Simulation summary

LAK predicts that Hf3ZrGe4 (Cm) (remark: doubtful: it includes the strain energy of another functional's geometry) has an energy relative to the composition-weighted average of ZrGe and HfGe in their Cmcm forms of 1.140 meV atom⁻¹.